Simulation summary

RhCuAl4 (I422) by RPBE (remark: doubtful) => density of states within about 0.2 eV of the Fermi level 0.368 states/eV per atom
alpha-Ti, P = 3 GPa by GFN1-xTB (tight binding) => lowest optical phonon at the zone centre (negative if imaginary) 154.5 cm⁻¹